{"formula": "gaseous SnMe3(OSiMe3)⁺", "case": "doublet, cation of: trimethyl(trimethylsiloxo)tin", "xc": "ωB97X-D3(BJ)", "Hirshfeld spin population on the trimethylsiloxo ligand": 1}